Simulation summary

DFT-PBE gives a neutral As vacancy defect in Ga₂NAs [P3m1, #156] (36-atom cell, chemical potentials of the pure elements) a defect formation enthalpy ΔHf of 0.36 eV.
optB88-vdW predicts that a neutral O vacancy defect (site 1 of 3) in zirconium titanium oxide ZrTi₃O₈ [C222, #21] (36-atom cell, chemical potentials of the pure elements) (remark: doubtful: it includes the strain energy of another functional's geometry) has a defect formation enthalpy ΔHf of 5.27 eV.